{"compound": "CH3CH2I* → C2H5* + I* on Rh(111) already carrying 9.9 × 10¹⁴ F adatoms/cm²", "system": "1.01 nm² of surface per periodic cell", "method": "harmonic transition-state theory on r2SCAN+rVV10//rev-vdW-DF2", "remark": "the same calculation in rev-vdW-DF2 missed its lab check on clean surfaces' barriers; the slab's lower magnetic state isn't used", "log10(k_f/s⁻¹) at 200 °C": 8.7, "log10(k_f/s⁻¹) at 300 °C": 9.5, "log10(k_f/s⁻¹) at 400 °C": 10.0, "log10 of the site-normalized backward rate constant in s⁻¹ at unit coverages, 300 °C": 4.4}